Formula	Symmetry	Case	Method	Remark	Result
ordered In0.25Al0.75As	No. 156	neutral Al vacancy defect (Vac_{Al}) (site 3 of 3), 32-atom cell, chemical potentials of the pure elements	LDA	doubtful: it includes the strain energy of another functional's geometry	formation energy 3.97 eV
SrAgAlGa5	P4mm	-	r²SCAN	-	average volume per atom 20.4 Å^3/atom
Ti3Ge	I4/mmm	Al substituting for Ge, 1 in 9	GGA-PBEsol	-	energy of substitution 0.72 eV
ordered Ba0.5Sr0.5PtSn3	No. 38	-	SCAN	doubtful: it includes the strain energy of another functional's geometry	excess enthalpy over a mechanical mixture of I4mm BaPtSn3 and I4mm SrPtSn3 1.261 meV per atom
BaIr2GaSn	No. 129	(100) surface, 4.4 Å thick film	GGA-PBEsol	doubtful	DOS within ~0.2 eV of EF 0.458 states/eV per atom
CdSn3Te4	No. 123	-	GGA-PBEsol	doubtful	DOS within ~0.4 eV of EF 0.199 states/eV per atom
TaNi4Cu	No. 216	Al atom occupying a Ni lattice site (Al_{Ni}), 1 in every 16 substituted	r²SCAN	-	energy of substitution -0.58 eV
Hf3Zr2Mn	Cmmm	(100) surface, 9.7 Å film	r2SCAN+rVV10	doubtful: it includes the strain energy of another functional's geometry	surface energy γ 1.99 J/m²
PtTa2S4Se2	-	Br atom occupying a Se lattice site (Br_{Se}) in a sheet, 1 in every 10 substituted	r²SCAN	-	lattice parameter a 3.345 Å; unit-cell parameter b 18.50 Å; vertical height h between the lowest and highest atoms 3.580 Å; average distance from the impurity site to the 3 nearest atoms 2.700 Å; per-atom area change ΔA/A0 0.291 %
Mn3Ga2Al	No. 65	(100) surface, 7.6 Å thick film	HISS	-	magnetization M 1.96 Bohr magnetons per atom
RhGaSb	No. 216	neutral Rh-on-Sb antisite (Rh_{Sb}), 24-atom cell, chemical potentials of the pure elements	r²SCAN	-	formation energy 1.08 eV
Al2BPAs2	No. 156	(11-20) surface, 9.4 Å thick film	HISS+SOC	-	electron affinity χ 4.29 eV
CuFeS2	I-42d	-	PBEsol+DMFT	not the ground state	largest long-lived d-shell local moment in the paramagnetic state 1.157 μ_B; largest unscreened (instantaneous) d-shell local moment 2.134 μ_B; quasiparticle mass renormalisation 2.045
PdTeSe	No. 11	-	r²SCAN	-	average volume per atom 22.7 Å^3/atom
Ca3AsP2	No. 189	neutral Ca-on-As antisite (Ca_{As}), 36-atom supercell	r²SCAN	doubtful	net spin magnetic moment per cell 0.000 μ_B; maximum local spin moment 0.000 μ_B
Cs2HfBr2Cl3I	No. 42	-	PET-OMat-S+D3(BJ) (machine-learned potential)	-	transverse wave speed cT in a polycrystalline solid 1.158 km s⁻¹; θD^el 116.8 K